Calculated properties

formula, symmetry, case, theory, remark, result
a free-standing (-101) film of 8 cation layers cut from monoclinic (P21/c) ZrO2, -, "2×1 cell, bare", r2SCAN+rVV10, not checked against measurements, "interlayer spacing between cation layers 1 and 2 (numbered from the surface, averaged over both faces) 1.739 angstrom; interlayer spacing between cation layers 2 and 3 (numbered from the surface, averaged over both faces) 1.867 angstrom; interlayer spacing between cation layers 3 and 4 (numbered from the surface, averaged over both faces) 2.008 angstrom; interlayer spacing between cation layers 4 and 5 (numbered from the surface, averaged over both faces) 1.913 angstrom"
clean Ta(110), -, "ordered monolayer of the phosphonic acid C10H6F17O3P (R-PO(OH)2 → RPO3H* + ½ H2, R = 1H,1H,2H,2H-perfluorodecyl), coverage 2.61 molecules nm⁻², 1 per surface cell", optB88-vdW on rev-vdW-DF2 geometries, not checked against measurements; noisy by about 0.05 eV, bare-substrate work function 4.99 eV
AlN(10-10) slab with a single H adsorbed on every top-layer N and a single NH2 on every top-layer Al, -, "band of the antisymmetric N-H stretch of weakly hydrogen-bonded NH2 bonded to Al (6 modes per cell) at the reacting site before the step N-H* + HfCl4 → N-HfCl3* + HCl, 0.9 nm² per periodic cell", DFT (PBEsol), -, ⟨d⟩ of the stretching bonds 1.024 angstrom
clean α-Al2O3(0001), -, "As atom (bonded to 3 H, and to Al of the surface) of intact adsorbed AsH3, adsorbate coverage of 0.73 per nm²", r2SCAN+rVV10, -, As–H bond length 1.50 angstrom; length of the As-Al bond to the substrate 2.56 angstrom; vertical offset Δz from the highest non-H atom of the pre-adsorption surface 2.8 angstrom
Al(dmap)I2 adsorbed on Al/Ni-terminated NiAl(110), -, dmap: 1-dimethylamino-2-propoxide, rev-vdW-DF2, "this method missed its lab check on binding energies; a bond is so stretched that an adsorbate may be little more than its pieces; some starts fell apart, so it may be short-lived", harmonic Gibbs free energy of adsorption at 10 Pa and 200 °C -0.27 eV; harmonic Gibbs free energy of adsorption at 10 Pa and 300 °C 0.03 eV; harmonic Gibbs free energy of adsorption at 10 Pa and 400 °C 0.33 eV
the gas-phase reaction RuO4 + Si(OH)(NH2)3 → RuO3(OSi(NH2)3)(OH), -, second reactant: a molecular model of a silanol on nitride; surface modeled: silicon nitride, transition-state theory with Eckart tunneling on r2SCAN-D4//ωB97X-D3(BJ), not checked against measurements, log₁₀[k_∞(100 °C)/(cm³ molec⁻¹ s⁻¹)] -27.7; log₁₀[k_∞(200 °C)/(cm³ molec⁻¹ s⁻¹)] -25.0; log₁₀[k_∞(300 °C)/(cm³ molec⁻¹ s⁻¹)] -23.3; log₁₀[k_∞(400 °C)/(cm³ molec⁻¹ s⁻¹)] -22.1
gaseous InF3(NCMe), -, name: (acetonitrile)trifluoroindium, binary-encounter-Bethe (BEB) theory on Hartree-Fock orbitals with an ωB97M-V threshold, not checked against measurements; its ionization threshold is unsure, "k_ion (Maxwellian electrons, k_BT = 2 eV) 4.6e-17 m³/s; k_ion (Maxwellian electrons, k_BT = 3 eV) 6.6e-16 m³/s; k_ion (Maxwellian electrons, k_BT = 5 eV) 6.9e-15 m³/s; k_ion (Maxwellian electrons, k_BT = 10 eV) 5.2e-14 m³/s"
cubic ScIr3B, Pm-3m, r²SCAN geometry, r2SCAN with spin–orbit coupling + Boltzmann transport with a constant mean free path, the same calculation in r2SCAN missed its lab check, "ordinary Hall effect (OHE) coefficient at 295 K (weak field, negative for electrons) 0.462 ×10⁻¹⁰ m³/C"